Relaxed structures from a DFT study of interstitial H near the interface of HfO2/SiO2 on Si(001)

They can include metastable forms and reference structures, such as a clean host or a free molecule. Learned potentials proposed many of the starting structures, and made any amorphous part.

A periodic cell (H5Hf33O130Si122, net moment 1 μB), relaxed in r2SCAN:
290
Lattice="10.8885 0 0 0 10.8885 0 1.0762 -0.3654 37.9438" pbc="T T T"
O 2.844 2.766 0.198
O 8.309 8.144 0.231
Si 9.453 9.297 0.233
Si 4.025 3.889 0.269
Si 2.002 7.076 0.33
Si 1.578 1.768 0.419
Si 4.105 9.428 0.397
Si 7.503 1.822 0.532
Si 7.185 6.998 0.462
Si 9.18 3.606 0.582
Si 0.238 8.17 1.526
Si 2.823 0.081 1.609
Si 5.672 2.807 1.645
Si 8.476 0.05 1.703
Si 3.016 5.497 1.711
Si 5.626 8.225 1.732
Si 8.298 5.407 1.777
Si 0.084 2.795 1.862
Si 4.268 1.405 2.961
Si 9.777 6.817 2.97
Si 1.523 9.553 2.979
Si 7.03 9.598 3.028
Si 6.922 4.128 3.144
Si 1.554 4.187 3.056
Si 4.332 6.834 3.111
Si 9.769 1.318 3.187
Si 5.623 0.049 4.376
Si 8.337 2.73 4.44
Si 2.921 2.761 4.37
Si 0.201 5.513 4.432
Si 2.902 8.214 4.381
Si 8.397 8.186 4.358
Si 0.248 -0.034 4.483
Si 5.633 5.489 4.521
Si 1.597 1.389 5.774
Si 6.972 1.381 5.774
Si 4.244 4.101 5.79
Si 9.726 4.111 5.766
Si 1.559 6.864 5.77
Si 7.049 6.853 5.788
Si 9.729 9.514 5.782
Si 4.278 9.563 5.751
Si 8.353 0.01 7.109
Si 0.204 2.742 7.127
Si 5.625 2.745 7.135
Si 2.9 5.487 7.13
Si 5.652 8.205 7.131
Si 2.941 0.033 7.154
Si 8.38 5.465 7.158
Si 11.084 8.174 7.159
Si 4.304 1.391 8.516
Si 9.707 1.372 8.469
Si 1.553 4.127 8.482
Si 6.989 4.095 8.491
Si 4.286 6.821 8.484
Si 9.734 6.82 8.528
Si 1.562 9.541 8.491
Si 7.02 9.556 8.495
Si 11.044 -0.014 9.829
Si 2.943 2.793 9.834
Si 5.683 0.032 9.865
Si 8.334 2.715 9.852
Si 5.638 5.455 9.864
Si 11.086 5.451 9.88
Si 2.94 8.189 9.856
Si 8.356 8.183 9.877
Si 1.553 1.386 11.066
Si 9.672 4.092 11.189
Si 1.574 6.825 11.211
Si 6.982 6.821 11.224
Si 4.35 9.537 11.193
Si 7.015 1.361 11.284
Si 4.306 4.108 11.27
Si 9.693 9.54 11.264
Si 2.96 0.091 12.4
Si 11.045 2.657 12.431
Si 2.95 5.515 12.604
Si 8.331 5.462 12.586
Si 5.673 8.183 12.641
Si 11.095 8.171 12.581
Si 8.313 -0.042 12.7
Si 5.665 2.729 12.661
Si 1.51 4.043 13.702
Si 1.665 9.602 13.728
Si 4.268 1.31 13.935
Si 9.775 1.318 13.917
Si 9.724 6.815 13.944
Si 7.006 4.112 14.028
Si 4.245 6.91 14.044
Si 6.992 9.481 14.168
Si 2.602 2.519 15.064
Si 10.928 5.176 15.09
Si 0.546 0.169 15.158
Si 8.713 2.947 15.202
Si 3.266 8.761 15.216
Si 5.835 5.747 15.325
Si 5.08 10.4 15.253
Si 8.232 7.84 15.488
O 1.549 1.382 15.588
O 9.831 4.069 15.659
O 7.042 6.759 15.743
H 0.838 5.8 16.164
O 3.022 3.361 16.377
O 8.155 2.15 16.502
O 11.176 10.205 16.527
H 5.355 -0.054 16.651
O 5.103 5.377 16.717
O 2.458 8.608 16.652
O 8.89 8.081 16.966
Si 1.261 9.325 17.52
Si 2.56 3.379 17.94
O 6.439 3.488 17.859
Si 7.833 2.671 18.018
O 1.037 3.969 18.043
O 10.002 5.885 17.965
Si 5.301 4.609 18.13
Si 9.769 7.472 18.216
O 11.212 8.206 18.198
O 2.649 1.871 18.477
O 9.201 3.445 18.457
O 3.804 4.188 18.619
Si 10.47 4.471 18.646
O 1.955 10.244 18.635
O 7.445 1.449 18.963
O 5.957 5.533 19.272
Si 2.066 0.746 19.471
O 9.014 7.715 19.64
O 0.573 1.26 19.855
O 6.686 10.002 19.952
Si 7.556 0.465 20.243
O 10.701 4.708 20.204
O 9.163 0.194 20.378
O 2.978 0.559 20.773
Si 6.398 5.143 20.796
Si 10.405 0.979 21.032
O 7.828 4.442 21.012
Si 9.194 7.946 21.252
Hf 5.983 8.759 21.316
O 5.285 4.112 21.4
O 6.423 6.604 21.497
O 7.122 1.12 21.639
O 3.215 5.684 21.604
O 4.128 8.131 21.552
O 10.364 8.902 21.626
Hf 9.688 4.396 21.826
O 10.022 2.355 21.868
O 2.856 3.087 22.093
Si 3.881 4.318 22.147
O 9.312 6.512 22.058
O 1.577 7.685 22.106
O 7.86 8.524 22.063
O 11.091 0.235 22.295
Si 3.049 7.154 22.257
O 5.334 10.237 22.549
Hf 3.194 0.995 22.688
O 11.284 4.742 23.088
Hf 0.747 9.197 23.121
Hf 7.583 6.61 23.346
O 2.656 9.944 23.266
Hf 6.581 0.78 23.529
O 4.895 1.886 23.524
O 1.648 1.737 23.703
O 3.85 4.54 23.804
O 6.471 4.974 23.818
Hf 10.465 1.489 23.944
O 8.861 4.793 23.925
O 3.426 7.182 23.907
O 8.417 1.913 24.01
O 5.886 7.599 23.983
Hf 1.852 3.772 24.124
Hf 4.452 9.191 24.191
O 11.483 7.806 24.647
Hf 10.461 5.98 24.662
O 8.799 7.391 24.745
O 10.69 10.568 24.725
O 6.362 10.046 24.812
Hf 5.019 5.9 24.946
Hf 7.493 3.545 25.001
O 3.904 0.22 25.179
O 11.021 3.001 25.223
O 1.411 5.437 25.361
O 6.547 1.589 25.538
Hf 4.503 2.21 25.712
O 2.683 3.018 25.858
O 5.587 3.985 25.929
O 3.596 8.66 25.94
Hf 2.113 7.258 26.043
O 6.719 6.313 26.295
O 3.744 5.982 26.476
O 8.659 9.67 26.537
O 9.912 5.939 26.572
Hf 6.847 10.58 26.709
Hf 8.461 7.505 26.769
Hf 10.602 10.394 26.793
O 1.559 0.726 26.912
O 7.994 3.744 26.875
O 1.335 9.096 26.94
O 9.961 1.411 27.022
Hf 3.206 10.383 27.019
Hf 0.986 2.645 27.151
O 4.463 1.307 27.481
O 5.253 9.699 27.528
H 7.132 8.518 27.809
Hf 6.544 4.984 27.883
O 10.069 7.867 28.035
O 7.215 1.113 28.13
O 1.917 6.849 28.073
O 10.393 3.851 28.2
Hf 8.856 2.453 28.335
O 2.24 3.8 28.311
Hf 3.454 5.471 28.504
O 8.137 6.084 28.535
O 4.918 3.899 28.564
Hf 10.066 5.799 28.751
O 5.233 6.578 28.753
O 10.62 10.304 28.874
Hf 0.88 8.505 29.011
O 2.795 9.735 28.992
Hf 5.555 1.91 29.191
Hf 5.664 8.541 29.216
O 0.911 1.862 29.381
O 7.288 3.439 29.37
O 5.431 -0.136 29.9
O 3.687 1.625 29.997
O 9.235 1.859 30.247
Hf 2.305 3.031 30.201
O 11.112 6.916 30.159
O 7.286 8.391 30.263
O 2.868 5.17 30.378
Hf 10.869 0.485 30.579
Hf 3.616 10.493 30.616
O 9.535 4.66 30.753
O 4.452 8.571 30.884
O 11.747 9.38 30.917
O 5.826 2.593 31.261
Hf 7.894 3.255 31.349
O 1.894 0.868 31.669
O 1.033 3.743 31.688
Si 7.644 8.487 31.821
Si 10.547 4.538 31.992
O 3.46 3.448 32.1
O 7.093 4.959 32.068
O 9.108 7.911 32.098
Hf 11.092 7.888 32.114
O 2.377 7.265 32.244
O 9.855 0.132 32.295
O 7.417 10.006 32.322
Hf 2.478 5.242 32.438
Si 4.792 2.662 32.509
O 7.792 1.761 32.651
O 11.182 5.854 32.673
O 6.485 7.627 32.68
O 3.215 9.882 32.756
Si 8.377 0.287 32.911
O 4.209 1.187 32.922
O 4.722 5.977 32.924
Hf 4.067 7.989 32.883
Si 2.709 0.508 33.04
Si 6.373 5.989 33.041
O 9.751 3.617 33.105
O 5.406 3.361 33.862
O 11.157 8.756 33.921
O 1.899 0.801 34.376
O 2.419 5.241 34.419
O 8.233 0.104 34.549
O 7.171 5.905 34.481
Si 9.957 3.474 34.743
O 3.439 7.664 34.8
O 11.481 2.926 35.123
O 8.773 2.547 35.313
O 9.607 4.943 35.322
O 9.254 7.497 35.27
Si 10.751 8.171 35.343
O 3.46 2.579 35.39
Si 5.085 2.836 35.368
Si 8.459 6.099 35.447
Si 2.456 6.514 35.399
Si 7.784 1.277 35.547
Si 1.927 2.001 35.462
O 6.172 1.615 35.554
O 11.844 7.052 35.758
O 5.415 3.842 36.63
O 10.78 9.262 36.602
O 1.829 1.313 36.943
O 2.878 5.925 36.882
O 7.824 6.043 36.96
O 8.119 0.793 37.06
H 5.832 9.636 37.137
H 10.778 3.687 37.222
O 4.093 7.928 37.897

A periodic cell (H5Hf33O130Si122, charge +1), relaxed in HSE06:
290
Lattice="10.8885 0 0 0 10.8885 0 1.0762 -0.3654 37.9438" pbc="T T T"
O 2.865 2.722 0.139
O 8.329 8.109 0.196
Si 4.04 3.847 0.298
Si 9.469 9.264 0.278
Si 1.605 1.731 0.429
Si 2.007 7.052 0.392
Si 4.103 9.385 0.426
Si 7.209 6.976 0.504
Si 7.515 1.801 0.589
Si 9.18 3.574 0.625
Si 2.831 0.05 1.622
Si 0.246 8.146 1.556
Si 8.486 0.014 1.72
Si 5.676 2.778 1.666
Si 3.033 5.459 1.723
Si 5.636 8.195 1.745
Si 8.31 5.386 1.804
Si 0.109 2.763 1.857
Si 4.273 1.375 2.983
Si 9.787 6.793 3.003
Si 1.533 9.532 3.005
Si 7.036 9.57 3.05
Si 1.564 4.157 3.073
Si 4.348 6.8 3.128
Si 9.789 1.291 3.193
Si 6.928 4.105 3.162
Si 5.632 0.025 4.383
Si 2.93 2.738 4.376
Si 8.353 2.704 4.434
Si 0.217 5.488 4.44
Si 2.917 8.187 4.382
Si 8.405 8.165 4.369
Si 5.647 5.466 4.536
Si 0.259 10.835 4.495
Si 1.608 1.372 5.786
Si 6.984 1.363 5.775
Si 4.252 4.08 5.799
Si 9.735 4.089 5.769
Si 1.571 6.845 5.777
Si 7.06 6.835 5.802
Si 4.287 9.54 5.759
Si 9.736 9.497 5.792
Si 8.363 -0.003 7.105
Si 0.214 2.727 7.125
Si 5.638 2.728 7.13
Si 2.911 5.471 7.127
Si 5.662 8.189 7.131
Si 2.953 0.016 7.152
Si 8.395 5.447 7.155
Si 0.207 8.158 7.155
Si 4.315 1.378 8.514
Si 9.716 1.36 8.467
Si 1.562 4.114 8.481
Si 6.999 4.081 8.487
Si 4.294 6.808 8.483
Si 9.745 6.806 8.527
Si 1.571 9.527 8.489
Si 7.028 9.547 8.493
Si 11.055 -0.023 9.816
Si 8.346 2.705 9.84
Si 2.954 2.784 9.822
Si 5.647 5.444 9.847
Si 2.95 8.179 9.846
Si 5.694 0.023 9.856
Si 11.099 5.442 9.872
Si 8.368 8.177 9.863
Si 1.561 1.379 11.056
Si 9.684 4.085 11.179
Si 1.584 6.82 11.205
Si 6.987 6.817 11.204
Si 4.354 9.535 11.184
Si 7.026 1.357 11.274
Si 4.315 4.104 11.257
Si 9.704 9.536 11.252
Si 2.967 0.087 12.384
Si 11.059 2.653 12.412
Si 5.673 2.727 12.639
Si 2.964 5.514 12.588
Si 8.34 5.466 12.551
Si 5.68 8.18 12.614
Si 11.106 8.173 12.562
Si 8.327 -0.042 12.68
Si 1.526 4.039 13.689
Si 1.668 9.607 13.725
Si 4.277 1.31 13.914
Si 9.783 1.324 13.908
Si 9.727 6.817 13.916
Si 7.013 4.124 13.996
Si 4.254 6.917 14.029
Si 6.999 9.478 14.137
Si 2.617 2.513 15.043
Si 10.929 5.178 15.045
Si 0.558 0.186 15.137
Si 8.723 2.973 15.157
Si 3.278 8.771 15.195
Si 5.09 10.395 15.215
Si 5.856 5.764 15.284
Si 8.232 7.846 15.446
O 1.563 1.39 15.592
O 9.836 4.083 15.658
O 7.055 6.765 15.757
H 0.823 5.796 16.139
O 3.038 3.329 16.39
O 8.157 2.209 16.492
O 11.198 10.249 16.541
H 5.364 -0.068 16.619
O 5.127 5.384 16.696
O 2.489 8.65 16.667
O 8.896 8.1 16.946
Si 1.282 9.362 17.501
Si 2.576 3.392 17.93
O 6.456 3.531 17.931
Si 7.854 2.719 17.987
O 10.028 5.929 17.989
O 1.057 3.99 18.076
Si 5.301 4.642 18.101
Si 9.785 7.519 18.174
O 11.219 8.261 18.212
O 9.207 3.487 18.488
O 2.66 1.916 18.562
O 3.811 4.218 18.617
Si 10.488 4.504 18.62
O 1.959 10.263 18.669
O 7.482 1.492 18.95
O 5.925 5.576 19.28
Si 2.054 0.762 19.488
O 9.021 7.751 19.63
O 11.442 1.268 19.88
O 6.663 10.075 19.967
Si 7.528 0.548 20.236
O 10.691 4.74 20.202
O 9.115 0.252 20.471
O 2.919 0.582 20.843
Si 6.35 5.186 20.787
Si 10.387 1.033 21.046
O 7.788 4.545 21.115
Si 9.174 7.983 21.222
Hf 5.971 8.786 21.256
O 5.242 4.16 21.42
O 6.324 6.646 21.514
O 7.046 1.211 21.624
O 3.194 5.766 21.629
O 10.297 8.964 21.664
Hf 9.694 4.464 21.8
O 10.025 2.413 21.899
O 4.127 8.232 21.88
O 7.808 8.532 22.032
O 2.798 3.137 22.116
Si 3.823 4.361 22.116
O 9.301 6.576 22.087
O 1.522 7.732 22.126
O 11.058 0.291 22.329
Si 2.975 7.196 22.335
O 5.413 10.24 22.564
Hf 3.114 1.04 22.738
O 11.258 4.813 23.138
Hf 0.681 9.252 23.129
Hf 7.549 6.632 23.312
O 2.59 9.968 23.284
Hf 6.561 0.841 23.5
O 4.871 1.932 23.566
O 1.582 1.82 23.728
O 3.8 4.575 23.783
Hf 10.426 1.547 23.936
O 6.464 5.017 23.889
O 8.392 1.961 24.002
O 8.839 4.852 23.955
O 3.298 7.188 24.013
O 5.824 7.576 24.051
Hf 4.429 9.185 24.101
Hf 1.808 3.823 24.158
Hf 10.408 6.032 24.711
O 11.425 7.837 24.655
O 10.626 10.626 24.745
O 8.665 7.411 24.814
Hf 4.919 5.877 24.898
O 6.215 10.15 24.891
Hf 7.491 3.584 25.011
O 3.708 0.338 25.084
O 10.992 3.067 25.253
O 1.359 5.487 25.439
O 6.557 1.683 25.525
Hf 4.52 2.182 25.701
O 2.713 3.032 25.882
O 5.578 4.043 25.969
Hf 2.122 7.327 26.002
O 3.685 8.767 25.999
O 6.505 6.467 26.421
O 3.743 6.056 26.491
O 9.822 6.053 26.618
O 8.614 9.784 26.57
Hf 6.803 -0.221 26.747
H 6.006 7.202 26.831
Hf 8.415 7.644 26.825
Hf 10.545 10.473 26.806
O 1.47 0.794 26.873
O 7.973 3.828 26.897
O 1.276 9.14 26.872
Hf 3.022 10.466 26.906
O 9.934 1.49 27.057
Hf 0.943 2.736 27.163
O 4.707 0.886 27.348
O 6.451 8.834 27.559
Hf 6.488 4.864 27.973
O 1.931 6.916 28.055
O 9.994 7.97 28.054
O 7.26 1.17 28.174
O 10.384 3.944 28.197
O 2.248 3.814 28.311
Hf 8.877 2.528 28.392
O 4.906 3.678 28.534
Hf 3.363 5.502 28.497
O 8.029 6.204 28.505
Hf 9.964 5.871 28.786
O 5.224 6.424 28.83
O 2.805 9.702 28.868
O 10.649 10.348 28.883
Hf 0.868 8.538 28.995
Hf 5.59 1.839 29.245
O 0.927 1.905 29.361
O 7.319 3.516 29.415
Hf 5.761 8.378 29.441
O 5.406 10.517 29.692
O 3.71 1.505 29.889
O 11.088 6.964 30.114
Hf 2.369 3.005 30.204
O 9.273 1.899 30.262
O 2.888 5.145 30.369
O 7.39 8.241 30.38
Hf 10.911 0.514 30.596
Hf 3.573 10.378 30.552
O 9.568 4.682 30.751
O 4.409 8.507 30.916
O 0.965 9.386 30.89
O 5.874 2.492 31.248
Hf 7.951 3.262 31.432
O 1.949 0.868 31.614
O 1.082 3.708 31.668
O 3.544 3.419 32.034
Si 10.605 4.523 31.976
Si 7.74 8.422 31.951
O 7.075 4.937 32.086
O 9.203 7.862 32.176
Hf 11.194 7.892 32.167
O 9.894 0.112 32.27
O 2.422 7.237 32.28
O 7.49 9.964 32.329
Si 4.843 2.613 32.519
Hf 2.547 5.212 32.48
O 7.839 1.717 32.63
O 11.267 5.839 32.616
O 3.212 9.861 32.713
O 6.533 7.602 32.758
Si 8.431 0.259 32.942
O 4.248 1.138 32.868
Si 2.743 0.496 33.013
O 4.746 5.979 32.955
Hf 4.07 7.979 33.01
O 9.778 3.618 33.071
Si 6.395 5.956 33.108
O 5.437 3.319 33.854
O 11.186 8.736 33.944
O 1.916 0.798 34.321
O 2.457 5.228 34.426
O 7.199 5.851 34.513
O 8.282 0.083 34.556
Si 9.995 3.452 34.748
O 3.425 7.633 34.839
O 11.519 2.9 35.077
O 8.798 2.518 35.243
O 9.263 7.473 35.241
O 3.492 2.535 35.322
O 9.638 4.924 35.285
Si 5.117 2.794 35.39
Si 10.752 8.151 35.382
O 6.211 1.574 35.505
Si 1.96 1.965 35.464
Si 8.491 6.072 35.493
Si 2.446 6.468 35.465
Si 7.823 1.256 35.573
O 11.827 6.993 35.713
O 5.442 3.792 36.631
O 10.81 9.221 36.621
O 1.871 1.27 36.915
O 2.859 5.901 36.921
O 7.867 6.005 36.981
O 8.161 0.812 37.07
H 10.717 3.616 37.225
H 5.822 9.589 37.154
O 4.095 7.888 37.894

A periodic cell (H5Hf33O130Si122, charge +1), relaxed in HSE06:
290
Lattice="10.8885 0 0 0 10.8885 0 1.0762 -0.3654 37.9438" pbc="T T T"
O 2.858 2.727 0.142
O 8.321 8.114 0.192
Si 4.03 3.854 0.304
Si 9.459 9.272 0.275
Si 1.593 1.741 0.432
Si 1.993 7.055 0.399
Si 4.092 9.386 0.424
Si 7.195 6.987 0.501
Si 7.504 1.805 0.582
Si 9.17 3.578 0.624
Si 2.821 0.054 1.618
Si 0.235 8.154 1.557
Si 8.476 0.02 1.716
Si 5.668 2.782 1.665
Si 3.023 5.464 1.728
Si 5.627 8.203 1.747
Si 8.298 5.393 1.797
Si 0.098 2.77 1.861
Si 4.265 1.377 2.979
Si 9.777 6.796 2.999
Si 1.526 9.537 3.004
Si 7.03 9.576 3.049
Si 1.557 4.161 3.076
Si 4.342 6.804 3.129
Si 9.781 1.294 3.191
Si 6.923 4.108 3.16
Si 5.626 0.029 4.381
Si 2.925 2.739 4.375
Si 8.348 2.708 4.431
Si 0.209 5.492 4.439
Si 2.911 8.191 4.381
Si 8.399 8.167 4.367
Si 5.642 5.468 4.535
Si 0.253 10.839 4.494
Si 1.605 1.372 5.784
Si 6.98 1.365 5.773
Si 4.249 4.08 5.797
Si 9.731 4.09 5.767
Si 1.566 6.847 5.775
Si 7.057 6.837 5.8
Si 4.284 9.542 5.757
Si 9.732 9.497 5.79
Si 8.36 -0.002 7.101
Si 0.212 2.728 7.122
Si 5.636 2.729 7.128
Si 2.908 5.472 7.123
Si 5.66 8.191 7.128
Si 2.951 0.017 7.15
Si 8.392 5.448 7.153
Si 0.205 8.159 7.154
Si 4.316 1.376 8.512
Si 9.716 1.358 8.462
Si 1.562 4.113 8.477
Si 7 4.08 8.485
Si 4.293 6.807 8.478
Si 9.746 6.804 8.525
Si 1.571 9.526 8.487
Si 7.028 9.546 8.49
Si 11.056 -0.024 9.812
Si 8.348 2.703 9.836
Si 2.956 2.783 9.819
Si 5.648 5.443 9.843
Si 2.952 8.177 9.842
Si 5.695 0.02 9.854
Si 11.101 5.44 9.869
Si 8.369 8.176 9.859
Si 1.565 1.375 11.051
Si 9.689 4.079 11.175
Si 1.588 6.816 11.202
Si 6.989 6.815 11.198
Si 4.357 9.529 11.182
Si 9.708 9.533 11.247
Si 7.03 1.353 11.269
Si 4.318 4.102 11.252
Si 2.969 0.08 12.379
Si 11.066 2.649 12.409
Si 8.344 5.461 12.541
Si 5.677 2.724 12.632
Si 2.97 5.511 12.586
Si 5.685 8.174 12.613
Si 11.111 8.17 12.557
Si 8.333 -0.045 12.675
Si 1.536 4.033 13.687
Si 1.674 9.599 13.724
Si 4.284 1.303 13.904
Si 9.793 1.316 13.902
Si 9.733 6.809 13.904
Si 7.02 4.12 13.987
Si 4.263 6.908 14.032
Si 7.008 9.472 14.132
Si 2.628 2.504 15.037
Si 10.936 5.173 15.037
Si 0.567 0.178 15.139
Si 8.731 2.969 15.142
Si 3.291 8.767 15.191
Si 5.101 10.392 15.208
Si 5.867 5.753 15.286
Si 8.242 7.836 15.435
O 1.57 1.385 15.585
O 9.842 4.079 15.648
O 7.062 6.76 15.754
H 0.828 5.796 16.129
O 3.062 3.304 16.388
O 8.161 2.2 16.471
O 11.217 10.247 16.549
H 5.372 -0.069 16.611
O 5.151 5.361 16.701
O 2.511 8.653 16.667
O 8.919 8.085 16.929
Si 1.302 9.355 17.504
Si 2.588 3.369 17.925
O 6.461 3.491 17.94
Si 7.869 2.695 17.972
O 10.047 5.91 17.98
O 1.069 3.968 18.053
Si 5.313 4.611 18.104
Si 9.807 7.501 18.156
O 11.241 8.241 18.198
O 9.218 3.471 18.47
O 2.66 1.896 18.568
O 3.821 4.195 18.615
Si 10.502 4.481 18.604
O 1.973 10.244 18.685
O 7.527 1.45 18.922
O 5.937 5.538 19.288
Si 2.063 0.745 19.502
O 9.042 7.736 19.608
O 11.45 1.239 19.903
O 6.685 10.051 19.954
Si 7.55 0.524 20.22
O 10.715 4.7 20.187
O 9.128 0.217 20.491
Si 6.373 5.153 20.792
O 2.926 0.583 20.862
Si 10.397 1 21.07
O 7.817 4.518 21.107
Si 9.221 7.959 21.197
Hf 6.016 8.76 21.248
O 5.278 4.129 21.448
O 6.359 6.625 21.501
O 7.054 1.212 21.592
O 10.366 8.921 21.627
O 3.263 5.745 21.687
Hf 9.722 4.429 21.788
O 10.04 2.383 21.916
O 4.171 8.222 21.916
O 7.858 8.512 22.008
O 9.344 6.545 22.053
O 2.84 3.14 22.194
Si 3.892 4.35 22.206
O 1.571 7.691 22.162
O 11.053 0.257 22.361
Si 3.03 7.173 22.38
O 5.453 10.229 22.539
Hf 3.124 1.031 22.761
O 11.293 4.775 23.129
Hf 0.706 9.221 23.131
Hf 7.591 6.602 23.284
O 2.608 9.949 23.29
Hf 6.582 0.847 23.468
O 4.898 1.926 23.56
O 1.582 1.793 23.741
O 6.488 4.994 23.845
O 3.855 4.57 23.866
O 8.871 4.843 23.937
Hf 10.432 1.517 23.971
O 8.399 1.965 23.998
O 5.904 7.588 24.049
O 3.367 7.195 24.052
Hf 4.469 9.177 24.069
Hf 1.843 3.802 24.175
Hf 10.471 6.014 24.66
O 8.773 7.408 24.734
O 11.482 7.821 24.662
O 10.568 10.58 24.77
O 6.229 10.163 24.863
Hf 7.53 3.605 25.013
Hf 5.053 5.908 24.987
O 3.717 0.342 25.072
O 11.002 3.045 25.274
O 1.405 5.477 25.426
O 6.586 1.672 25.531
Hf 4.53 2.216 25.684
O 2.71 2.993 25.91
O 5.61 4.015 25.953
Hf 2.173 7.305 26.008
O 3.763 8.764 26.019
O 6.696 6.344 26.369
O 3.785 6.035 26.516
O 9.846 5.974 26.564
Hf 6.79 -0.095 26.699
Hf 8.434 7.466 26.725
O 8.485 9.675 26.69
Hf 10.475 10.38 26.827
O 1.421 0.756 26.872
O 7.992 3.78 26.912
H 5.226 8.662 26.887
O 1.313 9.133 26.853
Hf 3.011 10.492 26.889
O 9.874 1.41 27.058
Hf 0.941 2.699 27.183
O 4.702 0.949 27.339
O 5.926 9.028 27.479
Hf 6.534 4.948 27.925
O 10.073 7.922 27.973
O 1.969 6.901 28.054
O 7.234 1.169 28.216
O 10.394 3.913 28.2
O 2.237 3.807 28.322
Hf 8.869 2.514 28.395
O 4.915 3.755 28.516
Hf 3.415 5.468 28.509
O 8.104 6.183 28.52
Hf 10.032 5.858 28.774
O 5.236 6.471 28.86
O 2.841 9.717 28.851
O 10.641 10.313 28.891
Hf 0.904 8.523 28.975
Hf 5.574 1.903 29.251
O 0.919 1.886 29.356
O 7.312 3.504 29.418
Hf 5.645 8.415 29.491
O 5.369 10.572 29.773
O 3.687 1.556 29.887
O 11.119 6.969 30.11
Hf 2.331 3.022 30.222
O 9.28 1.896 30.269
O 7.352 8.323 30.298
O 2.871 5.152 30.376
Hf 10.894 0.508 30.591
Hf 3.527 10.436 30.564
O 9.57 4.696 30.743
O 4.344 8.526 30.944
O 1.009 9.399 30.876
O 5.851 2.53 31.259
Hf 7.938 3.28 31.418
O 1.933 0.899 31.625
O 1.06 3.729 31.691
Si 7.732 8.458 31.875
Si 10.584 4.549 31.987
O 3.519 3.442 32.051
O 7.066 4.953 32.081
O 9.2 7.902 32.08
Hf 11.189 7.92 32.153
O 9.89 0.109 32.274
O 2.402 7.258 32.304
O 7.482 9.987 32.299
Si 4.824 2.642 32.53
Hf 2.524 5.232 32.484
O 7.834 1.733 32.616
O 11.244 5.868 32.62
O 6.545 7.62 32.687
O 3.19 9.891 32.737
Si 8.419 0.273 32.93
O 4.229 1.166 32.879
Si 2.724 0.526 33.03
O 4.739 6.022 32.96
Hf 4.035 8.005 33.042
O 9.755 3.647 33.08
Si 6.391 5.991 33.084
O 5.42 3.344 33.865
O 11.16 8.748 33.936
O 1.889 0.829 34.331
O 2.444 5.242 34.431
O 8.255 0.097 34.544
O 7.178 5.898 34.5
Si 9.97 3.474 34.753
O 3.395 7.65 34.865
O 11.498 2.93 35.086
O 8.78 2.529 35.242
O 9.239 7.496 35.233
O 3.473 2.559 35.331
O 9.606 4.944 35.293
Si 5.101 2.814 35.397
Si 10.732 8.165 35.377
O 6.192 1.59 35.507
Si 1.939 1.995 35.474
Si 8.464 6.098 35.489
Si 2.418 6.476 35.476
Si 7.804 1.267 35.568
O 11.797 6.999 35.709
O 5.43 3.808 36.639
O 10.798 9.233 36.618
O 1.853 1.293 36.922
O 2.826 5.905 36.931
O 7.837 6.031 36.976
O 8.148 0.817 37.062
H 5.81 9.587 37.15
H 10.71 3.622 37.226
O 4.088 7.884 37.895
